La on Al's site next to interstitial O in alpha-Al2O3 (R-3c) (charge +1, spin 1/2, about C1 symmetry, nucleus: O with 4 Al at 1.86 to 2.02 Å, 2.34 Å from the atom with the most spin) was studied in HSE06, where its principal ¹⁷O hyperfine value (smallest in size) equals -4.99 MHz, its principal ¹⁷O hyperfine value (middle in size) equals -5.10 MHz, its principal ¹⁷O hyperfine value (largest in size) equals -52.6 MHz and its core-polarization part of the isotropic ¹⁷O hyperfine coupling equals 13.0 MHz.

Rhodium replacing magnesium in MgO (No. 225) (charge 0, spin 1/2, about D4h symmetry, nucleus: O with 5 Mg at 2.09 to 2.13 Å and 1 Rh at 2.12 Å, 2.12 Å from the atom with the most spin, mean of 4 alike) was studied in HSE06, where its principal ¹⁷O hyperfine value (smallest in size) equals -8.34 MHz, its principal ¹⁷O hyperfine value (middle in size) equals -8.35 MHz, its principal ¹⁷O hyperfine value (largest in size) equals -13.8 MHz and its core-polarization part of the isotropic ¹⁷O hyperfine coupling equals 0.49 MHz.

Strontium replacing hafnium in monoclinic HfO$_2$ (charge -1, spin 1/2, about C1 symmetry, nucleus: O with 2 Hf at 2.02 to 2.09 Å, 1 O at 2.09 Å and 1 Sr at 2.38 Å, with the most spin) was studied in HSE06 (remark: this charge is never the stable one), where its principal ¹⁷O hyperfine value (smallest in size) equals 36.9 MHz, its principal ¹⁷O hyperfine value (middle in size) equals 38.7 MHz, its principal ¹⁷O hyperfine value (largest in size) equals -236 MHz and its core-polarization part of the isotropic ¹⁷O hyperfine coupling equals 78.5 MHz.

A defect pair of aluminum replacing hafnium and nitrogen replacing oxygen in HfZrO$_4$ (No. 7) (polar orthorhombic phase, Hf and Zr in alternate (001) planes, charge +1, spin 1/2, on the O site with 2 Hf and 1 Zr at a mean 2.11 Å, about C1 symmetry, nucleus: O with 2 Zr at 2.03 to 2.15 Å and 1 Hf at 2.09 Å, 2.61 Å from the atom with the most spin) was studied in HSE06, where its principal ¹⁷O hyperfine value (smallest in size) equals -4.15 MHz, its principal ¹⁷O hyperfine value (middle in size) equals -4.41 MHz, its principal ¹⁷O hyperfine value (largest in size) equals -19.2 MHz and its core-polarization part of the isotropic ¹⁷O hyperfine coupling equals 3.89 MHz.

Nickel replacing yttrium in cubic Y$_2$O$_3$ (charge -2, spin 1/2, on the Y site with 6 O at a mean 2.28 Å, about C1 symmetry, nucleus: O with 4 Y at 2.25 to 2.31 Å, 3.64 Å from the atom with the most spin) was studied in HSE06, where its principal ¹⁷O hyperfine value (smallest in size) equals 2.21 MHz, its principal ¹⁷O hyperfine value (middle in size) equals 2.45 MHz, its principal ¹⁷O hyperfine value (largest in size) equals 3.59 MHz and its core-polarization part of the isotropic ¹⁷O hyperfine coupling equals -0.39 MHz.

Within HSE06, manganese replacing lanthanum in A-type La$_2$O$_3$ (charge 0, spin 2, about C1 symmetry, nucleus: O with 3 La at 2.28 to 2.34 Å, 3.15 Å from the atom with the most spin) is found to have a principal ¹⁷O hyperfine value (smallest in size) of -0.82 MHz, a principal ¹⁷O hyperfine value (middle in size) of -0.83 MHz, a principal ¹⁷O hyperfine value (largest in size) of -3.06 MHz and a core-polarization part of the isotropic ¹⁷O hyperfine coupling of 0.38 MHz.

La on Hf's site in HfSiO4 (I41/amd) (charge 0, spin 1/2, about C1 symmetry, nucleus: O with 1 Si at 1.66 Å and 2 Hf at 2.18 to 2.29 Å, 2.25 Å from the atom with the most spin) was studied in HSE06 (remark: the defect's images may have set the spin's place), where its principal ¹⁷O hyperfine value (smallest in size) equals 1.56 MHz, its principal ¹⁷O hyperfine value (middle in size) equals 2.94 MHz, its principal ¹⁷O hyperfine value (largest in size) equals -165 MHz and its core-polarization part of the isotropic ¹⁷O hyperfine coupling equals 47.1 MHz.

Within HSE06, a defect pair of chlorine replacing oxygen and scandium replacing zirconium in monoclinic ZrO$_2$ (No. 14) (charge +1, spin 1/2, on the O site with 3 Zr at a mean 2.09 Å, about C1 symmetry, nucleus: O with 4 Zr at 2.16 to 2.27 Å, 2.82 Å from the atom with the most spin) (remark: this charge is never the stable one) is found to have a principal ¹⁷O hyperfine value (smallest in size) of -0.76 MHz, a principal ¹⁷O hyperfine value (middle in size) of -0.82 MHz, a principal ¹⁷O hyperfine value (largest in size) of -11.9 MHz and a core-polarization part of the isotropic ¹⁷O hyperfine coupling of 2.85 MHz.

Li on Ga's site next to Li on Ga's site in beta-Ga2O3 (C2/m) (charge -1, spin 1/2, on the Ga site with 4 O at a mean 1.84 Å and the Ga site with 4 O at a mean 1.84 Å, about C2 symmetry, nucleus: O with 2 Ga at 1.84 to 1.94 Å and 1 Li at 1.91 Å, with the most spin, mean of 2 alike) was studied in HSE06, where its principal ¹⁷O hyperfine value (smallest in size) equals -10.4 MHz, its principal ¹⁷O hyperfine value (middle in size) equals -11.7 MHz, its principal ¹⁷O hyperfine value (largest in size) equals -250 MHz and its core-polarization part of the isotropic ¹⁷O hyperfine coupling equals 67.9 MHz.